Calculations on the gas-phase reaction MoOF4 + SiH(NH2)3 → MoH(OSi(NH2)3)F4 (second reactant: a molecular model of a hydride on nitride; surface modeled: silicon nitride) with PBE0-D3(BJ)//ωB97X-D3(BJ) (ωB97X-V for some structures) (remark: not checked against measurements; the new group bends back onto the metal, which a surface may not allow) yield an enthalpy of reaction at 298 K of -37.4 kJ/mol.